DD-r2SCAN run on corundum (alumina), point defect La_Al, charge-state-specific ground-state geometry (remark: not checked against measurements) finished: V_rel (q = 0) = 18.0 Å^3, dE_f/dε for biaxial strain in the (001) plane, tension positive, q = 0 = -657 meV/%, slope of defect formation energy vs. axial tensile strain, uniaxial stress in the [100] direction, q = 0 = -232 meV/%